| Compound | Space group | System | Functional | Result |
|---|---|---|---|---|
| KScC2O6 | R-3, No. 148 | lattice parameters set to KTlC2O6 values | WC | calculated min. direct gap 3.850 eV |
| C4H5NO4Se | P-1, No. 2 | +0.8% [010] uniaxial strain | MACE-MPA-0+D3(BJ) (machine-learned potential) | average volume per atom 11.3 Å^3/atom |
| FeCo4Ni8 | C2/m, No. 12 | at 6 GPa | DFT-HSE06 | density of states within about 0.4 eV of the Fermi energy 0.336 states/eV per atom; electron spin polarization in an energy window around EF -39.82 %; max. atomic spin moment ms 3.279 μ_B |
| CsTiSe2 | C2/c, No. 15 | - | DFT-PBEsol | average volume per atom 34.0 Å^3/atom |